RPBE//rev-vdW-DF2 gives CH<sub>3</sub>O adsorbed on CH<sub>2</sub>CHCH<sub>2</sub>-precovered Ir(111) with 2.9 CH<sub>2</sub>CHCH<sub>2</sub> per nm² (surface cell area 1.03 nm²) (remark: the same calculation in rev-vdW-DF2 missed its lab check on clean surfaces) a formation energy relative to CH<sub>4</sub>(g), H<sub>2</sub>O(g) and H<sub>2</sub>(g) of 2.23 eV and a ΔE<sub>ads</sub> relative to the clean surface (positive = weaker adsorption) of 0.24 eV.
r2SCAN+rVV10//rev-vdW-DF2 gives EtCp adsorbed on Al-terminated NiAl(100) (remark: the same calculation in rev-vdW-DF2 missed its lab check) an E<sub>f</sub> (vs. CH<sub>4</sub>(g), H<sub>2</sub>(g)) of 5.46 eV.
HISS gives oxygen interstitial (O_i) in amorphous Ga-Zn oxide with Ga:Zn = 1:1 (site average, E<sub>F</sub> at the conduction-band edge, referenced to ½O<sub>2</sub>) (remark: a learned potential made the glass; not checked against measurements, and a related check on crystals missed) a formation energy in charge state 0 of 0.93 eV and a formation energy in charge state -2 of -2.73 eV.
RPBE//rev-vdW-DF2 predicts that adsorbed atomic H on Al-terminated Al<sub>3</sub>Ta(110) precovered with 15.8 × 10¹⁴ Ta atoms/cm² (surface cell area 1.4 nm²) (remark: the same calculation in rev-vdW-DF2 missed its lab check on clean surfaces) has a ΔE<sub>form</sub>, H<sub>2</sub>(g) reference of -1.05 eV and a ΔE<sub>ads</sub> relative to the clean surface (positive = weaker adsorption) of -1.19 eV.
r²SCAN predicts that F_i point defect near the interface of a-Al<sub>2</sub>O<sub>3</sub> on a-InGaZnO<sub>4</sub> (6.3 Å into the amorphous InGaZnO4 from interface 2, bonded to 2 In at charge +1, bonded to 2 In + 1 Zn at charge -1, Fermi level at the VBM of amorphous InGaZnO4, against F2 molecules) (remark: one site in one model; not checked against measurements) has a defect formation energy in charge state +1 of -2.12 eV and a defect formation energy in charge state 0 of -1.31 eV.
optB88-vdW//rev-vdW-DF2 gives CH<sub>2</sub>CH<sub>2</sub>OH adsorbed on PF<sub>3</sub>-precovered Mo(110) with 3.6 PF<sub>3</sub> per nm² (surface cell area 1.12 nm²) (remark: the same calculation in rev-vdW-DF2 missed its lab check on clean surfaces) a formation energy relative to CH<sub>4</sub>(g), H<sub>2</sub>O(g) and H<sub>2</sub>(g) of 0.44 eV and a ΔE<sub>ads</sub> relative to the clean surface (positive = weaker adsorption) of -0.44 eV.
HSE06 gives hydrogen interstitial (H_i) in amorphous Ga-Sn oxide with Ga:Sn = 1:1 (site average, E<sub>F</sub> at the conduction-band edge, referenced to ½H<sub>2</sub>) (remark: a learned potential made the glass; not checked against measurements) a formation energy in charge state +1 of -0.88 eV and a ΔE<sub>f</sub> for q = -1, considering only hydridic H for q = -1 of 1.21 eV.
r²SCAN gives oxygen vacancy near the a-Y<sub>2</sub>O<sub>3</sub>/a-SiO<sub>2</sub> interface (a-SiO<sub>2</sub> side, 0.2 Å from interface 1, local coordination 2 Si + 1 Y, Fermi level at the valence band maximum of a-Y<sub>2</sub>O<sub>3</sub>, O<sub>2</sub> molecule reference) (remark: one site in one model; not converged with the cell's size; not checked against measurements) a defect formation energy in charge state +2 of 4.36 eV.
RPBE//rev-vdW-DF2 gives SiH<sub>2</sub>I adsorbed on the Si-terminated (111) face of NiSi<sub>2</sub> after preadsorption of 1.7 PF<sub>3</sub> species per nm² (surface cell area 1.15 nm²) (remark: the same calculation in rev-vdW-DF2 missed its lab check on clean surfaces; an adsorbed state may be short-lived) a formation energy relative to SiH<sub>4</sub>(g), HI(g) and H<sub>2</sub>(g) of -1.03 eV and a ΔE<sub>ads</sub> relative to the clean surface (positive = weaker adsorption) of -0.11 eV.
r2SCAN+rVV10//rev-vdW-DF2 predicts that Ni(CH<sub>2</sub>CHCH<sub>2</sub>)(CH<sub>2</sub>CCH<sub>2</sub>) on nickel-terminated δ-Ni<sub>2</sub>Si(100) (axes b < a < c) with a pre-existing SiCl coverage of 8.6 per nm² (surface cell area 1.05 nm²) (remark: the same calculation in rev-vdW-DF2 missed its lab check on clean surfaces; the surface itself rearranges; the layer rearranges into a lower form than its reference; an adsorbed state may be short-lived) has an E<sub>f</sub> [reference phases: Ni(s), CH<sub>4</sub>(g), H<sub>2</sub>(g)] of 9.06 eV.
HISS gives interstitial carbon near the interfaces of SiO<sub>2</sub> with the two polar faces of 4H-SiC (model 3) (3.6 Å into the 4H-SiC from interface 2, the C face, (000-1), of 4H-SiC against SiO2, bonded to 1 C + 3 Si at charge +2, bonded to 1 C + 3 Si at charge -2, Fermi level at the VBM of 4H-SiC, against graphite) (remark: one site in one model; includes a wider rearrangement of the stack; its depth differs with its charge; not checked against measurements) a defect formation energy in charge state -1 of 8.07 eV.
optB88-vdW//rev-vdW-DF2 predicts that CH<sub>3</sub>O(ads) on Ru(0001) (1.9 CH3C5H4/nm² preadsorbed) (surface cell area 1.59 nm²) (remark: the same calculation in rev-vdW-DF2 missed its lab check on clean surfaces) has a formation energy relative to CH<sub>4</sub>(g), H<sub>2</sub>O(g) and H<sub>2</sub>(g) of 0.32 eV.
HISS predicts that chlorine interstitial (Cl_i) in amorphous In-Zn oxide with In:Zn = 1:3 (at a site where it rests at charge -1 as a chloride ion, with Cl bonded to Zn at 2.43 Å, Zn at 2.71 Å, Zn at 2.72 Å, In at 2.79 Å, Fermi level at the conduction band minimum, against ½Cl2) (remark: a learned potential made the glass; not checked against measurements; one site in one model; includes a lasting rearrangement of the glass) has a formation energy in charge state -1 of -0.75 eV.
r2SCAN+rVV10//rev-vdW-DF2 predicts that Rh(CH3C(O)CHC(CH2)O)(acac)2 adsorbed on Rh(100) (acac: acetylacetonate) (remark: the same calculation in rev-vdW-DF2 missed its lab check) has a formation energy ΔE<sub>f</sub> with respect to solid rhodium and gaseous CH<sub>4</sub>, H<sub>2</sub>O and H<sub>2</sub> of 13.25 eV.
HISS predicts that O_i point defect near the interface of a-Al<sub>2</sub>O<sub>3</sub> on a-In<sub>3</sub>GaZn<sub>2</sub>O<sub>8</sub> (2.4 Å into the amorphous In3GaZn2O8 from interface 1, bonded to 2 Ga + 1 O at charge +2, bonded to 2 Ga + 1 Zn at charge -2, Fermi level at the VBM of amorphous In3GaZn2O8, against O2 molecules) (remark: one site in one model; the defect moves or rebonds away from this site; not checked against measurements) has a defect formation energy in charge state +1 of -0.45 eV and a defect formation energy in charge state 0 of 1.09 eV.
HISS gives interstitial H near the interfaces of Hf<sub>0.5</sub>Zr<sub>0.5</sub>O<sub>2</sub> on an interfacial SiO<sub>2</sub> layer on Si(001) (2.3 Å into the amorphous Hf0.5Zr0.5O2 from interface 2, the first interface of SiO2 with Hf0.5Zr0.5O2, bonded to 1 O at charge +1, bonded to 2 Hf at charge -1, Fermi level at the VBM of Si, against H2 molecules) (remark: one site in one model; not checked against measurements) a defect formation energy in charge state -1 of 0.94 eV.